{"formula": "aqueous conversion of [Al(C4H4O4)(H2O)5]⁺ (octahedral, singlet, ligand bound by 1 carboxyl O) to [Al(C4H5O4)(OH)(H2O)4]⁺ (octahedral, singlet, ligand bound by 1 carboxyl O, protonated at carboxyl O)", "case": "balanced by liquid water; ligand, in any protonation state: succinate", "xc": "PBE0-D3(BJ)/SMD//B3LYP-D4 with no outer waters", "remark": "not checked against measurements", "standard Gibbs energy difference (products − reactants) at 25 °C [kJ/mol]": 6.5}
{"formula": "aqueous conversion of [Ag(C2H8N2)(H2O)2]⁺ (roughly tetrahedral, singlet, ligand bound by 2 amine N) to [Ag(C2H8N2)(H2O)]⁺ (linear, singlet, ligand bound by 1 amine N)", "case": "balanced by liquid water; ligand, in any protonation state: ethylenediamine", "xc": "PBE0-D3(BJ)/SMD//B3LYP-D4 with no outer waters", "remark": "not checked against measurements", "standard Gibbs energy difference (products − reactants) at 25 °C [kJ/mol]": 3.3}
{"formula": "the aqueous conversion of [Sn(OH)5(H2O)]⁻ (octahedral, singlet) to [Sn(OH)5]⁻ (trigonal bipyramidal, singlet)", "case": "balanced by liquid water", "xc": "r2SCAN-D4/SMD//B3LYP-D4 with no outer waters", "remark": "not checked against measurements", "standard Gibbs energy difference (products − reactants) at 25 °C [kJ/mol]": 0.2}
{"formula": "the aqueous conversion of C2H5O7P2³⁻ (singlet, closed by a hydrogen bond from an acidic OH to another of its oxygens, protonated at alcohol O and phosphoryl O) to C2H5O7P2³⁻ (singlet, protonated at alcohol O and phosphoryl O)", "case": "ligand, in any protonation state: 1-hydroxyethane-1,1-diphosphonate", "xc": "LC-ωPBE-D3(BJ)/SMD//B3LYP-D4 with no outer waters", "remark": "not checked against measurements", "standard Gibbs energy difference (products − reactants) at 25 °C [kJ/mol]": 21.1}
{"formula": "aqueous conversion of [GeCl2(OH)2(H2O)] (trigonal bipyramidal, singlet) to [GeCl2(OH)2] (tetrahedral, singlet)", "case": "reaction balanced with liquid water", "xc": "ωB97M-V/SMD//B3LYP-D4 with no outer waters", "remark": "not checked against measurements", "standard Gibbs energy difference (products − reactants) at 25 °C [kJ/mol]": -18.0}
{"formula": "the aqueous conversion of [Ti(C5H7O2)(OH)(H2O)3]²⁺ (octahedral, singlet, ligand bound by 2 carbonyl O) to [Ti(C5H7O2)(OH)(H2O)4]²⁺ (pentagonal bipyramidal, singlet, ligand bound by 2 carbonyl O)", "case": "balanced by liquid water; ligand, in any protonation state: acetylacetonate", "xc": "r2SCAN-D4/SMD//B3LYP-D4 with no outer waters", "remark": "not checked against measurements", "standard Gibbs energy difference (products − reactants) at 25 °C [kJ/mol]": 24.1}
{"formula": "the aqueous conversion of [SnCl2(H2O)2] (seesaw, singlet) to [SnCl2(H2O)] (trigonal pyramidal, singlet)", "case": "balanced by liquid water", "xc": "PBE0-D3(BJ)/SMD//B3LYP-D4 with no outer waters", "remark": "not checked against measurements", "standard Gibbs energy difference (products − reactants) at 25 °C [kJ/mol]": -3.5}
{"formula": "aqueous conversion of [FeF4(H2O)2]⁻ (octahedral, sextet) to [FeF4(H2O)]⁻ (trigonal bipyramidal, sextet)", "case": "reaction balanced with liquid water", "xc": "LC-ωPBE-D3(BJ)/SMD//B3LYP-D4 with no outer waters", "remark": "not checked against measurements", "standard Gibbs energy difference (products − reactants) at 25 °C [kJ/mol]": -5.8}
{"formula": "aqueous conversion of [Cu(C3H10N2)(H2O)3]²⁺ (square pyramidal, doublet, ligand bound by 2 amine N) to [Cu(C3H10N2)(H2O)2]²⁺ (square planar, doublet, ligand bound by 2 amine N)", "case": "balanced by liquid water; ligand, in any protonation state: 1,3-diaminopropane", "xc": "PBE0-D3(BJ)/SMD//B3LYP-D4 with no outer waters", "remark": "not checked against measurements; a structure keeps a stray imaginary mode", "standard Gibbs energy difference (products − reactants) at 25 °C [kJ/mol]": 9.1}
{"formula": "aqueous conversion of [Ni(SO4)(OH)(H2O)4]⁻ (octahedral, triplet, ligand bound by 1 sulfuryl O) to [Ni(SO4)(OH)(H2O)3]⁻ (square pyramidal, triplet, ligand bound by 1 sulfuryl O)", "case": "balanced by liquid water; ligand, in any protonation state: sulfate", "xc": "PBE0-D3(BJ)/SMD//B3LYP-D4 with no outer waters", "remark": "not checked against measurements", "standard Gibbs energy difference (products − reactants) at 25 °C [kJ/mol]": 3.4}
{"formula": "aqueous conversion of [Fe(CH3S)(H2O)5]²⁺ (octahedral, sextet, ligand bound by 1 thiol S) to [Fe(CH3S)(H2O)4]²⁺ (square pyramidal, sextet, ligand bound by 1 thiol S)", "case": "balanced by liquid water; ligand, in any protonation state: methanethiolate", "xc": "LC-ωPBE-D3(BJ)/SMD//B3LYP-D4 with no outer waters", "remark": "not checked against measurements; a ligand is largely a radical, so the oxidation state is only formal", "standard Gibbs energy difference (products − reactants) at 25 °C [kJ/mol]": 14.9}
{"formula": "aqueous conversion of [VO2(H2PO4)(OH)]⁻ (tetrahedral, singlet, ligand bound by 1 phosphoryl O, protonated at phosphoryl O ×2) to [VO2(HPO4)(H2O)]⁻ (trigonal bipyramidal, singlet, ligand bound by 2 phosphoryl O, protonated at phosphoryl O)", "case": "balanced by liquid water; ligand, in any protonation state: phosphate", "xc": "LC-ωPBE-D3(BJ)/SMD//B3LYP-D4 with no outer waters", "remark": "not checked against measurements", "standard Gibbs energy difference (products − reactants) at 25 °C [kJ/mol]": 10.6}
{"formula": "aqueous conversion of [Co(CH3S)(H2O)5]⁺ (octahedral, quartet, ligand bound by 1 thiol S) to [Co(CH3S)(H2O)3]⁺ (tetrahedral, quartet, ligand bound by 1 thiol S)", "case": "balanced by liquid water; ligand, in any protonation state: methanethiolate", "xc": "r2SCAN-D4/SMD//B3LYP-D4 with no outer waters", "remark": "not checked against measurements", "standard Gibbs energy difference (products − reactants) at 25 °C [kJ/mol]": 11.4}
{"formula": "aqueous conversion of [VOCl2(H2O)3]⁺ (distorted octahedral, singlet) to [VOCl2(H2O)2]⁺ (square pyramidal, singlet)", "case": "reaction balanced with liquid water", "xc": "ωB97M-V/SMD//B3LYP-D4 with no outer waters", "remark": "not checked against measurements", "standard Gibbs energy difference (products − reactants) at 25 °C [kJ/mol]": 17.2}
{"formula": "aqueous conversion of [Co(NO2)(H2O)4]⁺ (distorted octahedral, quartet, ligand bound by 2 O) to [Co(NO2)(H2O)5]⁺ (octahedral, quartet, ligand bound by 1 N)", "case": "balanced by liquid water; ligand, in any protonation state: nitrite", "xc": "r2SCAN-D4/SMD//B3LYP-D4 with no outer waters", "remark": "not checked against measurements", "standard Gibbs energy difference (products − reactants) at 25 °C [kJ/mol]": 2.0}
{"formula": "aqueous conversion of [Ti(C4H5NO4)(OH)2(H2O)] (distorted octahedral, singlet, ligand bound by 1 amine N and 2 carboxyl O) to [TiO(C4H5NO4)(H2O)3] (pentagonal bipyramidal, singlet, ligand bound by 1 amine N and 2 carboxyl O)", "case": "balanced by liquid water; ligand, in any protonation state: iminodiacetate", "xc": "r2SCAN-D4/SMD//B3LYP-D4 with no outer waters", "remark": "not checked against measurements", "standard Gibbs energy difference (products − reactants) at 25 °C [kJ/mol]": 18.9}